Crystal	Space group	Functional	Remark	ΔH_mix relative to Li₂PbGeSe₄ (I4̄2m) and Li₂PbGeS₄ (I4̄2m) [meV/atom]
GeLi₂PbSSe₃	Cm, no. 8	rSCAN	doubtful: it includes the strain energy of another functional's geometry	-0.642